First-principles data

| formula | symmetry | case | functional | remark | result |
|---|---|---|---|---|---|
| cubic barium stannate | Pm-3m | point defect Sn(i) | HSE | further charges may be stable | transition level above valence band (+4/+3) 1.58 eV; transition level below conduction band (+4/+3) 0.93 eV; transition level above valence band (+3/+2) 1.99 eV; transition level below conduction band (+3/+2) 0.52 eV; transition level above valence band (+2/+1) 2.48 eV; transition level below conduction band (+2/+1) 0.03 eV |
| GeSiF6 | Fmmm | - | r2SCAN+rVV10 | - | exfoliation energy 6.4 meV/Å²; exfoliation energy 20 meV/atom; exfoliation energy from a better stacking 15.4 meV/Å²; layer ionisation energy 8.41 eV |
| vanadium(V) oxide | Cmcm | self-trapped hole polaron | r2SCAN+rVV10 | - | trapping energy 0.49 eV; level above valence band 1.50 eV; distortion energy 1.01 eV |
| Cu2CdSiTe2Se2 | Fmm2 | point defect P(Si), in the growth that favours it most | r2SCAN+rVV10 with HSE06 band edges | - | formation energy with Fermi level at valence band top (charge +1) 0.99 eV; formation energy with Fermi level at valence band top (charge 0) 1.73 eV; formation energy with Fermi level at valence band top (charge -1) 2.71 eV |
| Na2Pd(NO3)4(100) | P2_1/c | O termination above O and N | r²SCAN | - | surface energy 0.11 J/m² |
| SrHfPt(103) | P4/nmm | Sr termination above HfPt | r²SCAN | - | work function 2.82 eV |
| HfO2 | Pca21 | Al on Hf's site next to La on Hf's site | HSE | shallow levels aren't counted | lowest stable charge -2 e |
| tetragonal zirconium dioxide | - | point defect Ni(i) | r2SCAN with HSE06 band edges | further charges may be stable | zero phonon line (hole capture at charge +1) 3.47 eV; relaxation energy (hole capture at charge +1) 1.31 eV; mean phonon energy (hole capture at charge +1) 51 meV; lower bound on the Huang Rhys factor (hole capture at charge +1) 26.0; classical barrier to nonradiative capture (hole capture at charge +1) 0.88 eV; emission peak if radiative (hole capture at charge +1) 2.15 eV |